Simulation summary

r2SCAN+rVV10 gives cubic thallium silver hafnium sulfide TlAg3HfS4 (P-43m, #215) a minimum hafnium–sulfur bond distance d_min of 2.39 Å, a minimum silver–sulfur bond distance d_min of 2.61 Å and a minimum thallium–sulfur bond distance d_min of 2.99 Å.